PBEsol + Landauer transport predicts that the asymmetric 80° grain boundary (5 1 2)/(1 -1 -10) in Os2Al3-type Ru2Al3 (remark: the same calculation in r2SCAN missed its lab check on pure metals' clean boundaries; a form of nearly equal energy has another resistance) has a specific resistance of 3.34 fΩ m², a mean reflection coefficient for electrons arriving from the (5 1 2) grain of 64.0 %, a mean reflection coefficient for electrons arriving from the (1 -1 -10) grain of 55.0 % and a ballistic Landauer conductance per unit area of 0.1782 ×10¹⁵ S/m².
rev-vdW-DF2 gives Mo(PF) on the (110) surface of molybdenum (remark: this method missed its lab check; some starts fell apart, so it may be short-lived) an E_f (vs. Mo(s), HF(g), PH3(g), H2(g)) of -1.54 eV.
harmonic transition-state theory on RPBE//rev-vdW-DF2 gives CHOH* → COH* + H* on N/Ti-terminated TiN(100) a base-10 logarithm of the forward reaction rate constant in s⁻¹ at 200 °C of 2.0, a base-10 logarithm of the forward reaction rate constant in s⁻¹ at 300 °C of 4.0, a base-10 logarithm of the forward reaction rate constant in s⁻¹ at 400 °C of 5.5 and a lg(k_rev/s⁻¹) at 300 °C, site-normalised, unit coverages of 10.5.
DD-RSH-CAM predicts that a Sn dopant on a Ga site in wurtzite GaN (remark: this method missed its lab check) has a maximum stable charge state of 1 e and a lowest stable net charge of 0.00 e.
HSE06 on r2SCAN geometries predicts that an O atom (bonded to 2 In and 2 Zn; to 1 In and 2 Zn without the defect; 3.30 Å from the defect) at an O vacancy holding two H (charge +2; as one H on metal and a hydroxyl; the missing O was bonded to 2 In and 2 Zn; nearest metals In at 2.0 Å, Zn at 2.1 Å, In at 2.7 Å, Zn at 3.3 Å and Zn at 3.4 Å) in indium zinc oxide (amorphous, 2 In per 1 Zn) (remark: such values missed their lab check; a learned potential made the glass) has a ¹⁷O QCC (C_Q) of 3.28 MHz.
ωB97M-V//ωB97X-D3(BJ) predicts that the gas-phase dissociative ionization e⁻ + RuOBr3 → RuBr3 + O⁺ + 2 e⁻ (remark: not checked against measurements) has a thermodynamic threshold energy at 0 K of 17.77 eV.
r²SCAN predicts that one N atom replacing one O atom in amorphous Ga-Zn oxide (Ga:Zn atomic ratio 1:5) (at an O site originally bonded to Ga at 1.84 Å, Zn at 1.96 Å, Zn at 2.06 Å, Zn at 2.15 Å, Fermi level at the conduction band minimum, against ½N2 and ½O2) (remark: a learned potential made the glass; not checked against measurements, and a related check on crystals missed; a single hole may be bound too weakly; one site in one model) has an E^f (q = 0) of 4.58 eV.
harmonic transition-state theory on optB88-vdW//rev-vdW-DF2 predicts that the reaction BH2N(C(CH3)(NCH3))(CH3)* → Me-amd* + BH2* on Rh(111) (Me-amd: N,N'-dimethylacetamidinate) (remark: the same calculation in rev-vdW-DF2 missed its lab check on barriers) has a base-10 logarithm of the forward reaction rate constant in s⁻¹ at 200 °C of 5.8, a base-10 logarithm of the forward reaction rate constant in s⁻¹ at 300 °C of 7.2, a base-10 logarithm of the forward reaction rate constant in s⁻¹ at 400 °C of 8.1, a lg(k_rev/s⁻¹) at 300 °C, site-normalised, unit coverages of 8.5 and a log10 of the fraction of gas-phase collisions with the surface that lead to reaction at 300 °C of 0.0.